Relaxed structures from a DFT study of interstitial O near the interface of HfO2/SiO2 on Si0.5Ge0.5(001) strained to Si

They can include metastable forms and reference structures, such as a clean host or a free molecule. Learned potentials proposed many of the starting structures, and made any amorphous part.

A periodic cell (Ge40H4Hf33O131Si82), relaxed in r2SCAN:
290
Lattice="10.8885 0 0 0 10.8885 0 1.0953 -0.3708 38.3968" pbc="T T T"
O 2.825 2.716 -0.003
O 8.297 8.095 0.048
Si 9.445 9.244 0.139
Si 1.571 1.706 0.249
Si 4.014 3.827 0.16
Si 1.945 7 0.23
Si 4.016 9.375 0.188
Si 7.184 6.948 0.336
Si 7.462 1.78 0.42
Si 9.086 3.587 0.421
Si 2.805 0.026 1.432
Si 0.187 8.072 1.432
Si 5.626 2.72 1.539
Ge 5.583 8.206 1.532
Si 8.453 0.016 1.567
Si 3.005 5.452 1.576
Ge 10.929 2.762 1.651
Si 8.261 5.377 1.659
Si 4.236 1.288 2.836
Si 9.712 6.757 2.905
Ge 1.532 9.484 2.877
Ge 1.517 4.155 2.953
Ge 4.296 6.814 3.023
Ge 7 9.577 2.952
Ge 9.724 1.298 3.104
Ge 6.891 4.078 3.073
Si 2.861 2.611 4.186
Si 5.567 0.006 4.346
Si 8.357 8.132 4.301
Si 8.329 2.72 4.414
Si 10.999 5.457 4.362
Si 2.917 8.201 4.361
Ge 0.228 10.801 4.436
Ge 5.582 5.462 4.521
Ge 4.118 3.922 5.645
Ge 1.497 6.822 5.694
Ge 1.584 1.372 5.789
Ge 6.959 1.358 5.776
Si 9.69 4.084 5.787
Si 4.27 9.544 5.795
Ge 9.658 9.475 5.795
Ge 7.028 6.867 5.854
Si 2.698 5.238 6.947
Si 2.951 0.026 7.195
Si 8.382 0.051 7.171
Si 11.019 2.697 7.168
Ge 5.587 2.765 7.18
Si 8.388 5.456 7.206
Ge 11.084 8.154 7.219
Si 5.71 8.318 7.238
O 3.888 5.947 7.781
Ge 4.269 1.397 8.635
Si 9.7 1.372 8.576
Ge 1.481 4.06 8.56
Ge 6.975 4.152 8.614
Ge 1.583 9.563 8.609
Ge 7.098 9.626 8.626
Ge 9.698 6.818 8.656
Si 4.536 7.028 8.801
Si 11.038 0.015 9.973
Si 8.349 2.734 9.967
Si 2.969 2.857 9.982
Si 2.977 8.247 10.042
Ge 5.703 0.076 10.054
Si 5.737 5.535 10.136
Ge 11.099 5.462 10.056
Si 8.408 8.243 10.06
Ge 1.593 1.41 11.241
Ge 9.647 4.098 11.415
Ge 1.62 6.875 11.436
Ge 7.063 1.436 11.519
Si 4.332 4.171 11.458
Ge 7.099 6.871 11.504
Ge 4.346 9.579 11.459
Si 9.732 9.583 11.47
Si 2.967 0.149 12.678
Ge 11.073 2.666 12.704
Si 3.002 5.544 12.841
Si 11.099 8.218 12.824
Si 8.366 -0.012 12.931
Si 5.652 2.795 12.895
Si 8.4 5.501 12.893
Ge 5.711 8.22 12.951
Ge 1.574 4.098 14.023
Ge 1.662 9.646 14.047
Si 4.286 1.365 14.192
Si 9.773 6.862 14.234
Ge 9.779 1.323 14.269
Ge 7.006 4.159 14.336
Ge 4.239 6.912 14.395
Ge 7.067 9.572 14.512
Si 2.663 2.544 15.389
Si 10.958 5.241 15.401
Si 0.576 0.217 15.526
Si 8.738 3.009 15.517
Si 3.3 8.825 15.55
Si 5.086 10.482 15.551
Si 5.875 5.804 15.67
Si 8.29 7.871 15.794
O 1.599 1.423 15.937
O 9.855 4.134 15.982
O 7.081 6.819 16.095
H 0.849 5.841 16.504
O 3.101 3.346 16.735
O 8.195 2.238 16.848
H 5.315 0.075 16.945
O 11.231 10.293 16.933
O 2.519 8.703 17.018
O 5.155 5.444 17.083
O 8.965 8.105 17.281
Si 1.317 9.39 17.888
Si 2.624 3.395 18.282
O 6.5 3.571 18.259
O 10.07 5.927 18.331
Si 7.888 2.742 18.355
O 1.099 3.988 18.401
Si 5.339 4.672 18.479
Si 9.829 7.517 18.532
O 11.266 8.261 18.566
O 9.259 3.489 18.841
O 2.714 1.909 18.89
O 3.849 4.229 18.975
Si 10.539 4.508 18.984
O 2.001 10.274 19.056
O 7.488 1.512 19.297
O 5.966 5.603 19.646
Si 2.107 0.786 19.865
O 9.038 7.758 19.958
O 0.607 1.311 20.227
O 6.705 10.085 20.313
Si 7.571 0.559 20.587
O 10.768 4.756 20.555
O 9.168 0.275 20.767
O 2.977 0.613 21.21
Si 6.418 5.204 21.152
Si 10.427 1.054 21.387
O 7.863 4.545 21.409
Si 9.229 8.008 21.555
Hf 6.032 8.817 21.644
O 5.316 4.166 21.776
O 6.417 6.677 21.853
O 10.4 8.97 21.913
O 7.114 1.223 21.978
O 3.287 5.772 21.991
O 10.062 2.435 22.234
Hf 9.752 4.482 22.16
O 4.18 8.246 22.208
O 9.353 6.597 22.407
O 7.891 8.589 22.385
O 2.877 3.159 22.504
Si 3.918 4.38 22.526
O 1.581 7.71 22.477
O 11.08 0.297 22.665
Si 3.045 7.199 22.697
O 5.425 10.292 22.906
Hf 3.179 1.051 23.126
O 11.324 4.831 23.476
Hf 0.725 9.247 23.452
O 2.616 9.969 23.615
Hf 7.616 6.654 23.667
Hf 6.609 0.864 23.866
O 4.934 1.974 23.916
O 1.618 1.827 24.068
O 6.502 5.024 24.146
O 3.869 4.617 24.182
Hf 10.463 1.551 24.288
O 8.437 1.996 24.335
O 8.891 4.88 24.279
O 3.377 7.222 24.372
O 5.912 7.633 24.372
Hf 1.875 3.841 24.504
Hf 4.468 9.208 24.454
O 11.494 7.839 24.986
Hf 10.46 6.045 25.065
O 8.764 7.468 25.12
O 10.66 10.61 25.057
O 6.25 10.16 25.219
Hf 7.533 3.62 25.339
Hf 5.071 5.938 25.311
O 3.745 0.349 25.384
O 11.025 3.088 25.585
O 1.409 5.491 25.798
O 6.611 1.683 25.877
Hf 4.573 2.21 26.055
O 2.746 3.02 26.227
O 5.617 4.024 26.254
Hf 2.186 7.328 26.336
O 3.745 8.785 26.357
O 6.73 6.279 26.648
O 3.789 6.035 26.833
O 9.816 6.001 26.937
O 8.629 9.776 26.852
Hf 6.844 -0.24 27.087
Hf 8.324 7.594 27.114
Hf 10.548 10.427 27.113
O 1.48 0.782 27.168
O 8.024 3.764 27.232
O 1.306 9.126 27.194
Hf 3.045 10.483 27.232
O 9.948 1.459 27.353
Hf 0.962 2.721 27.481
O 4.72 0.892 27.679
O 6.519 8.819 27.882
Hf 6.534 4.919 28.215
O 9.997 7.949 28.349
O 1.973 6.911 28.396
O 7.293 1.136 28.519
O 10.415 3.917 28.527
O 2.264 3.794 28.641
Hf 8.902 2.499 28.702
O 4.929 3.666 28.767
Hf 3.402 5.474 28.813
O 8.046 6.176 28.873
Hf 9.977 5.856 29.078
O 5.247 6.387 29.171
O 2.792 9.727 29.192
O 10.643 10.338 29.195
Hf 0.856 8.514 29.304
Hf 5.622 1.884 29.527
O 0.944 1.869 29.664
O 7.319 3.471 29.725
Hf 5.784 8.327 29.711
O 5.435 10.485 29.983
O 3.751 1.509 30.214
O 11.093 6.936 30.438
Hf 2.377 2.968 30.518
O 9.3 1.884 30.596
O 2.93 5.112 30.699
O 7.399 8.196 30.688
Hf 3.634 10.365 30.843
Hf 10.919 0.491 30.906
O 9.551 4.67 31.055
O 4.421 8.469 31.21
O 0.929 9.361 31.211
O 5.866 2.51 31.56
Hf 7.945 3.244 31.716
O 1.966 0.856 31.914
O 1.068 3.69 31.964
Si 10.589 4.503 32.272
Si 7.723 8.399 32.257
O 3.512 3.377 32.39
O 7.085 4.928 32.389
O 9.183 7.837 32.526
Hf 11.175 7.869 32.466
O 9.894 0.09 32.593
O 2.403 7.213 32.579
O 7.474 9.949 32.622
Si 4.844 2.601 32.833
Hf 2.525 5.184 32.771
O 7.817 1.701 32.942
O 11.245 5.812 32.942
O 3.226 9.835 33.019
O 6.51 7.589 33.074
Si 8.42 0.241 33.234
O 4.276 1.114 33.198
Si 2.762 0.474 33.304
O 4.732 5.941 33.252
Hf 4.064 7.948 33.282
O 9.767 3.578 33.365
Si 6.382 5.935 33.403
O 5.445 3.319 34.17
O 11.202 8.718 34.259
O 1.926 0.776 34.614
O 2.444 5.178 34.731
O 7.187 5.833 34.818
O 8.27 0.056 34.856
Si 9.982 3.426 35.03
O 3.424 7.59 35.138
O 11.507 2.874 35.374
O 3.487 2.533 35.64
O 8.784 2.502 35.563
O 9.644 4.908 35.564
O 9.261 7.46 35.561
Si 1.956 1.949 35.743
Si 5.114 2.788 35.694
Si 10.761 8.127 35.687
O 6.193 1.554 35.818
Si 8.492 6.049 35.774
Si 2.442 6.426 35.756
Si 7.806 1.231 35.863
O 11.826 6.962 36.039
O 10.822 9.197 36.941
O 5.446 3.775 36.953
O 1.862 1.238 37.196
O 2.845 5.832 37.218
O 7.878 5.956 37.275
H 5.729 9.539 37.341
O 8.131 0.765 37.365
H 10.65 3.637 37.484
O 4.01 7.866 38.174

A periodic cell (Ge40H4Hf33O131Si82, charge -2), relaxed in r2SCAN:
290
Lattice="10.8885 0 0 0 10.8885 0 1.0953 -0.3708 38.3968" pbc="T T T"
O 8.321 8.086 0.022
Si 9.464 9.24 0.14
Si 1.592 1.704 0.249
Si 4.032 3.824 0.158
Si 1.97 7.002 0.239
Si 4.04 9.371 0.202
Si 7.202 6.949 0.336
Si 7.478 1.778 0.433
Si 9.104 3.582 0.426
Si 2.823 0.023 1.437
Si 0.205 8.073 1.438
Si 5.636 2.722 1.546
Ge 5.609 8.204 1.543
Si 8.477 0.008 1.569
Si 3.027 5.442 1.577
Ge 0.063 2.76 1.652
Si 8.271 5.373 1.657
Si 4.251 1.291 2.836
Si 9.718 6.76 2.898
Ge 1.548 9.486 2.886
Ge 1.536 4.155 2.958
Ge 4.316 6.808 3.027
Ge 7.026 9.579 2.959
Ge 9.744 1.295 3.107
Ge 6.901 4.079 3.081
Si 2.884 2.612 4.184
Si 5.565 -0.01 4.336
Si 10.985 5.441 4.347
Si 8.381 8.132 4.3
Si 8.341 2.715 4.407
Si 2.933 8.192 4.357
Ge 0.247 10.804 4.449
Ge 5.6 5.465 4.537
Ge 4.134 3.917 5.655
Ge 1.489 6.806 5.67
Ge 6.966 1.345 5.765
Ge 1.613 1.379 5.804
Si 9.693 4.072 5.793
Si 4.281 9.531 5.801
Ge 9.676 9.471 5.803
Ge 7.053 6.877 5.87
Si 2.695 5.236 6.932
Si 2.972 0.004 7.201
Si 8.396 0.047 7.169
Ge 5.595 2.748 7.182
Si 11.025 2.698 7.175
Si 8.399 5.439 7.214
Ge 0.208 8.139 7.22
Si 5.722 8.328 7.254
O 3.853 6.043 7.71
Ge 4.275 1.383 8.641
Si 9.704 1.373 8.573
Ge 1.496 4.058 8.565
Ge 6.978 4.14 8.615
Ge 1.598 9.553 8.609
Ge 7.111 9.635 8.632
Ge 9.703 6.81 8.657
Si 4.535 7.036 8.795
Si 11.023 -0.011 9.957
Si 8.352 2.72 9.959
Si 2.969 2.84 9.98
Si 2.987 8.245 10.045
Si 8.409 8.235 10.05
Ge 5.705 0.068 10.066
Si 5.709 5.507 10.119
Ge 11.105 5.456 10.058
Ge 1.584 1.385 11.23
Ge 9.644 4.085 11.407
Ge 1.625 6.876 11.443
Ge 7.071 1.433 11.533
Si 4.322 4.146 11.467
Ge 7.084 6.856 11.481
Ge 4.344 9.57 11.473
Si 9.718 9.575 11.47
Si 2.954 0.133 12.679
Ge 11.063 2.646 12.691
Si 2.995 5.524 12.839
Si 11.079 8.211 12.821
Si 8.366 -0.038 12.934
Si 5.633 2.782 12.899
Si 8.384 5.482 12.872
Ge 5.705 8.201 12.95
Ge 1.56 4.081 14.014
Ge 1.644 9.634 14.053
Si 4.27 1.353 14.19
Si 9.749 6.848 14.218
Ge 9.767 1.312 14.267
Ge 6.991 4.152 14.329
Ge 4.221 6.904 14.392
Ge 7.061 9.562 14.51
Si 2.65 2.531 15.382
Si 10.935 5.227 15.382
Si 0.561 0.21 15.53
Si 8.725 3.003 15.504
Si 5.061 10.457 15.537
Si 3.279 8.81 15.555
Si 5.859 5.796 15.663
Si 8.277 7.856 15.782
O 1.584 1.418 15.947
O 9.84 4.123 15.99
O 7.063 6.812 16.102
H 0.826 5.831 16.485
O 3.096 3.331 16.732
O 8.183 2.23 16.841
H 5.295 0.047 16.932
O 11.221 10.292 16.948
O 2.496 8.681 17.03
O 5.149 5.43 17.084
O 8.958 8.084 17.274
Si 1.304 9.382 17.896
Si 7.883 2.726 18.348
Si 2.621 3.375 18.277
O 6.497 3.56 18.269
O 10.069 5.911 18.336
O 1.096 3.968 18.406
Si 5.332 4.659 18.477
Si 9.819 7.502 18.527
O 11.248 8.257 18.579
O 9.255 3.469 18.841
O 2.716 1.891 18.89
O 3.844 4.211 18.975
Si 10.535 4.49 18.982
O 1.994 10.259 19.07
O 7.482 1.493 19.288
O 5.953 5.589 19.65
Si 2.116 0.773 19.876
O 9.023 7.732 19.955
O 0.618 1.307 20.24
O 6.714 10.057 20.296
Si 7.58 0.531 20.57
O 10.759 4.736 20.555
O 9.182 0.254 20.73
O 2.986 0.607 21.219
Si 6.413 5.183 21.153
Si 10.423 1.037 21.381
O 7.858 4.522 21.405
Si 9.225 7.984 21.55
Hf 6.029 8.795 21.633
O 5.313 4.147 21.78
O 6.416 6.654 21.857
O 10.402 8.942 21.901
O 7.142 1.188 21.968
O 3.285 5.747 22.006
O 10.052 2.415 22.227
Hf 9.746 4.462 22.163
O 4.172 8.222 22.177
O 9.348 6.575 22.406
O 7.89 8.568 22.38
O 2.873 3.143 22.51
Si 3.919 4.357 22.54
O 1.577 7.687 22.475
O 11.052 0.271 22.665
Si 3.045 7.184 22.694
O 5.449 10.255 22.892
Hf 3.19 1.044 23.15
Hf 0.721 9.23 23.445
O 11.315 4.809 23.476
O 2.61 9.95 23.599
Hf 7.609 6.642 23.67
Hf 6.635 0.838 23.861
O 4.979 1.964 23.878
O 1.596 1.808 24.064
O 3.874 4.587 24.198
O 6.489 5.013 24.151
Hf 10.453 1.534 24.289
O 8.435 1.992 24.328
O 8.879 4.87 24.28
O 3.377 7.21 24.367
O 5.907 7.622 24.366
Hf 1.871 3.814 24.511
Hf 4.461 9.207 24.455
O 11.487 7.827 24.98
Hf 10.456 6.03 25.061
O 8.76 7.464 25.114
O 10.659 10.593 25.061
O 6.23 10.146 25.226
Hf 7.511 3.604 25.336
Hf 5.063 5.936 25.316
O 3.735 0.345 25.35
O 11.009 3.077 25.586
O 1.404 5.485 25.793
O 6.604 1.677 25.869
Hf 4.542 2.211 25.997
O 2.712 3.022 26.255
O 5.607 4.029 26.278
Hf 2.173 7.324 26.34
O 3.735 8.771 26.355
O 6.721 6.287 26.644
O 3.779 6.035 26.838
O 9.818 6.003 26.936
O 8.606 9.785 26.851
Hf 6.787 -0.237 27.092
Hf 8.314 7.611 27.107
Hf 10.527 10.417 27.112
O 1.466 0.778 27.178
O 8.018 3.767 27.225
O 1.293 9.123 27.19
Hf 3.048 10.489 27.212
O 9.939 1.455 27.353
Hf 0.953 2.716 27.482
O 4.741 0.896 27.662
O 6.534 8.796 27.887
Hf 6.524 4.924 28.208
O 9.99 7.962 28.339
O 1.956 6.908 28.396
O 7.293 1.137 28.52
O 10.402 3.918 28.528
Hf 8.889 2.499 28.689
O 2.241 3.807 28.653
O 4.898 3.724 28.818
Hf 3.405 5.473 28.82
O 8.041 6.179 28.869
Hf 9.972 5.86 29.062
O 5.243 6.405 29.171
O 2.776 9.728 29.186
O 10.633 10.341 29.2
Hf 0.851 8.517 29.296
Hf 5.604 1.896 29.483
O 0.938 1.872 29.671
O 7.308 3.476 29.712
Hf 5.788 8.331 29.706
O 5.428 10.481 29.963
O 3.742 1.508 30.194
O 11.076 6.943 30.435
Hf 2.375 2.973 30.514
O 9.29 1.887 30.591
O 2.914 5.127 30.707
O 7.402 8.204 30.693
Hf 3.628 10.365 30.827
Hf 10.913 0.495 30.901
O 9.545 4.665 31.058
O 4.419 8.473 31.209
O 0.927 9.363 31.211
O 5.862 2.509 31.544
Hf 7.934 3.241 31.7
O 1.967 0.854 31.909
O 1.066 3.684 31.967
Si 10.585 4.497 32.272
Si 7.723 8.404 32.261
O 3.514 3.379 32.384
O 7.085 4.931 32.382
O 9.182 7.842 32.532
Hf 11.174 7.868 32.459
O 9.891 0.098 32.594
O 2.399 7.213 32.58
O 7.473 9.953 32.63
Si 4.848 2.601 32.821
Hf 2.519 5.181 32.771
O 7.811 1.706 32.94
O 11.243 5.808 32.937
O 3.226 9.835 33.016
O 6.51 7.591 33.075
Si 8.418 0.249 33.236
O 4.278 1.114 33.187
Si 2.765 0.474 33.297
O 4.736 5.942 33.25
Hf 4.062 7.949 33.275
O 9.771 3.575 33.371
Si 6.385 5.936 33.4
O 5.451 3.316 34.159
O 11.206 8.719 34.252
O 1.931 0.778 34.607
O 2.452 5.183 34.731
O 7.196 5.833 34.812
O 8.276 0.064 34.859
Si 9.988 3.427 35.035
O 3.428 7.595 35.134
O 11.514 2.873 35.372
O 9.268 7.462 35.55
O 3.493 2.536 35.625
O 8.788 2.506 35.566
O 9.651 4.912 35.562
Si 1.964 1.948 35.743
Si 5.12 2.79 35.688
Si 10.768 8.13 35.684
O 6.198 1.553 35.81
Si 8.498 6.053 35.774
Si 2.451 6.43 35.759
Si 7.811 1.235 35.872
O 11.83 6.96 36.027
O 5.457 3.777 36.941
O 10.835 9.198 36.934
O 1.879 1.234 37.191
O 2.854 5.842 37.219
O 7.882 5.963 37.27
O 8.136 0.771 37.371
H 5.752 9.538 37.354
H 10.661 3.636 37.485
O 4.041 7.86 38.167
O 3.941 2.338 38.365

A periodic cell (Ge40H4Hf33O131Si82), relaxed in HSE06:
290
Lattice="10.8885 0 0 0 10.8885 0 1.0953 -0.3708 38.3968" pbc="T T T"
O 2.822 2.771 0.011
O 8.28 8.139 0.056
Si 9.432 9.28 0.133
Si 4.01 3.88 0.156
Si 1.942 7.078 0.235
Si 4.002 9.463 0.221
Si 1.578 1.756 0.267
Si 7.173 6.988 0.331
Si 7.458 1.817 0.433
Si 9.086 3.622 0.441
Si 0.169 8.121 1.427
Si 2.809 0.119 1.489
Si 5.621 2.774 1.532
Ge 5.568 8.249 1.521
Si 8.453 0.052 1.568
Si 3 5.51 1.565
Ge 0.047 2.807 1.672
Si 8.259 5.423 1.656
Si 4.226 1.419 2.891
Si 9.702 6.804 2.898
Ge 1.508 9.54 2.862
Ge 6.983 9.619 2.937
Ge 1.526 4.218 2.965
Ge 4.291 6.857 3.02
Ge 9.727 1.328 3.108
Ge 6.907 4.1 3.064
Si 5.56 0.078 4.31
Si 2.9 2.776 4.298
Si 8.349 8.176 4.285
Si 2.889 8.252 4.326
Si 8.337 2.746 4.422
Si 10.979 5.498 4.351
Ge 0.237 -0.037 4.45
Ge 5.611 5.502 4.487
Ge 1.457 6.888 5.661
Si 4.238 9.621 5.712
Ge 1.594 1.44 5.792
Ge 6.944 1.384 5.768
Ge 4.164 4.128 5.804
Si 9.7 4.113 5.791
Ge 7.038 6.883 5.83
Ge 9.632 9.523 5.776
Si 2.765 5.554 7.073
Si 5.581 8.29 7.104
Si 8.329 0.039 7.176
Si 2.938 0.055 7.175
Ge 5.599 2.774 7.207
Si 11.053 2.753 7.192
Si 8.383 5.456 7.21
Ge 11.032 8.187 7.196
Si 4.037 7.028 8.344
Si 9.723 1.341 8.564
Ge 4.272 1.38 8.636
Ge 7.105 4.019 8.633
Ge 1.576 4.129 8.57
Ge 7.013 9.531 8.582
Ge 1.52 9.613 8.57
Ge 9.707 6.802 8.65
O 4.821 5.959 9.264
Si 2.882 8.257 9.944
Ge 5.691 0.024 10.036
Si 11.003 -0.01 9.977
Si 8.419 2.628 10.006
Si 2.98 2.816 10.005
Si 8.361 8.18 10.036
Ge 11.094 5.431 10.059
Si 5.843 5.187 10.24
Ge 1.586 1.357 11.239
Ge 9.671 4.045 11.431
Ge 1.637 6.835 11.408
Ge 4.324 9.495 11.395
Si 9.709 9.51 11.447
Ge 7.07 1.345 11.523
Ge 7.073 6.772 11.473
Si 4.363 3.979 11.572
Si 2.972 0.068 12.653
Ge 11.089 2.61 12.72
Si 3.032 5.483 12.81
Si 11.097 8.156 12.803
Si 8.369 -0.097 12.928
Si 8.395 5.439 12.887
Ge 5.686 8.138 12.907
Si 5.677 2.643 12.979
Ge 1.603 4.052 14.011
Ge 1.655 9.588 14.036
Si 4.279 1.238 14.223
Si 9.775 6.798 14.216
Ge 9.772 1.257 14.26
Ge 7.016 4.091 14.343
Ge 4.237 6.844 14.384
Ge 7.053 9.478 14.482
Si 2.67 2.481 15.383
Si 10.971 5.186 15.381
Si 0.577 0.167 15.514
Si 8.755 2.954 15.514
Si 3.286 8.745 15.539
Si 5.083 10.364 15.559
Si 5.882 5.745 15.662
Si 8.295 7.804 15.778
O 1.578 1.389 15.917
O 9.879 4.072 15.958
O 7.097 6.745 16.081
H 0.843 5.796 16.49
O 3.101 3.283 16.729
O 8.215 2.193 16.851
O 11.245 10.249 16.923
H 5.33 -0.063 16.955
O 2.515 8.644 17.011
O 5.155 5.402 17.074
O 8.969 8.054 17.262
Si 1.325 9.349 17.88
O 6.519 3.547 18.238
Si 7.902 2.715 18.346
Si 2.628 3.353 18.274
O 10.087 5.899 18.328
O 1.112 3.963 18.403
Si 5.348 4.631 18.468
Si 9.835 7.485 18.521
O 11.266 8.232 18.559
O 9.268 3.467 18.828
O 2.702 1.873 18.889
O 3.862 4.177 18.958
Si 10.551 4.481 18.979
O 2.012 10.236 19.044
O 7.493 1.498 19.298
O 5.963 5.56 19.64
Si 2.101 0.746 19.858
O 9.05 7.736 19.947
O 0.597 1.256 20.22
O 6.696 10.073 20.303
O 10.762 4.722 20.549
Si 7.564 0.541 20.582
O 9.157 0.254 20.772
O 2.966 0.594 21.205
Si 6.407 5.184 21.151
Si 10.419 1.028 21.383
O 7.849 4.532 21.424
Si 9.229 7.984 21.543
Hf 6.025 8.798 21.629
O 5.303 4.158 21.782
O 6.4 6.66 21.841
O 10.389 8.943 21.93
O 7.104 1.204 21.97
O 3.279 5.766 22.002
O 10.062 2.413 22.224
Hf 9.744 4.465 22.154
O 4.178 8.236 22.206
O 9.345 6.574 22.394
O 7.884 8.556 22.36
O 2.872 3.158 22.512
Si 3.91 4.376 22.534
O 1.585 7.709 22.479
O 11.067 0.279 22.666
Si 3.045 7.197 22.7
O 5.443 10.263 22.907
Hf 3.161 1.044 23.118
O 11.302 4.812 23.48
Hf 0.724 9.239 23.454
O 2.619 9.963 23.612
Hf 7.607 6.642 23.654
Hf 6.604 0.854 23.858
O 4.919 1.948 23.903
O 1.605 1.827 24.053
O 3.863 4.61 24.186
O 6.495 5.02 24.156
Hf 10.459 1.549 24.28
O 8.43 1.994 24.331
O 8.88 4.874 24.275
O 3.377 7.221 24.372
O 5.908 7.619 24.372
Hf 1.865 3.837 24.508
Hf 4.469 9.201 24.453
O 11.487 7.835 24.987
Hf 10.449 6.041 25.06
O 8.755 7.451 25.11
O 10.659 10.617 25.061
O 6.24 10.165 25.225
Hf 7.524 3.618 25.342
Hf 5.067 5.93 25.318
O 3.732 0.346 25.388
O 11.025 3.074 25.587
O 1.4 5.493 25.786
O 6.599 1.687 25.858
Hf 4.562 2.202 26.035
O 2.736 3.013 26.222
O 5.609 4.019 26.26
Hf 2.18 7.327 26.337
O 3.731 8.787 26.351
O 6.721 6.28 26.655
O 3.779 6.039 26.835
O 8.628 9.777 26.848
O 9.81 6.006 26.934
Hf 6.846 -0.234 27.085
Hf 8.324 7.591 27.109
Hf 10.547 10.435 27.115
O 1.476 0.781 27.18
O 8.009 3.766 27.237
O 1.303 9.13 27.196
Hf 3.039 10.482 27.233
O 9.949 1.464 27.368
Hf 0.958 2.719 27.488
O 4.713 0.907 27.671
O 6.525 8.831 27.886
Hf 6.533 4.929 28.223
O 9.998 7.945 28.344
O 1.966 6.912 28.392
O 7.282 1.15 28.511
O 10.408 3.923 28.527
O 2.262 3.796 28.645
Hf 8.894 2.508 28.704
O 4.929 3.691 28.792
Hf 3.401 5.477 28.817
O 8.047 6.185 28.87
Hf 9.979 5.867 29.072
O 5.24 6.406 29.172
O 2.791 9.73 29.195
O 10.643 10.338 29.194
Hf 0.854 8.52 29.3
Hf 5.616 1.893 29.527
O 0.942 1.877 29.679
O 7.318 3.475 29.732
Hf 5.788 8.344 29.713
O 5.425 10.496 29.971
O 3.75 1.52 30.22
O 11.087 6.947 30.435
Hf 2.375 2.981 30.526
O 9.289 1.883 30.592
O 2.915 5.116 30.699
O 7.401 8.229 30.694
Hf 3.629 10.38 30.843
Hf 10.912 0.495 30.906
O 9.562 4.661 31.073
O 4.43 8.494 31.214
O 0.923 9.369 31.207
O 5.872 2.508 31.566
Hf 7.949 3.251 31.721
O 1.966 0.859 31.92
O 1.082 3.698 31.983
Si 10.603 4.506 32.287
Si 7.734 8.419 32.259
O 3.526 3.397 32.384
O 7.09 4.934 32.399
O 9.191 7.854 32.518
Hf 11.181 7.875 32.464
O 9.898 0.107 32.598
O 2.417 7.226 32.58
O 7.486 9.961 32.643
Si 4.847 2.611 32.834
Hf 2.536 5.2 32.779
O 11.261 5.821 32.936
O 7.832 1.716 32.95
O 3.235 9.853 33.016
O 6.525 7.601 33.07
Si 8.43 0.258 33.246
O 4.271 1.131 33.201
Si 2.763 0.486 33.309
O 4.75 5.965 33.261
Hf 4.079 7.966 33.278
O 9.792 3.593 33.391
Si 6.398 5.951 33.406
O 5.443 3.326 34.171
O 11.201 8.727 34.255
O 1.936 0.793 34.622
O 2.46 5.226 34.738
O 7.207 5.854 34.817
O 8.276 0.079 34.868
Si 10.001 3.441 35.051
O 3.442 7.636 35.134
O 11.524 2.889 35.4
O 3.498 2.541 35.649
O 8.808 2.513 35.576
O 9.649 4.918 35.586
O 9.28 7.468 35.566
Si 5.121 2.804 35.698
Si 10.771 8.149 35.688
O 6.21 1.583 35.827
Si 1.97 1.958 35.757
Si 8.503 6.066 35.781
Si 2.466 6.477 35.756
Si 7.82 1.254 35.874
O 11.849 7.003 36.047
O 5.446 3.8 36.949
O 10.814 9.222 36.938
O 1.883 1.253 37.211
O 2.883 5.911 37.221
O 7.878 5.988 37.274
O 8.138 0.799 37.379
H 5.699 9.635 37.372
H 10.652 3.655 37.5
O 3.966 7.984 38.215
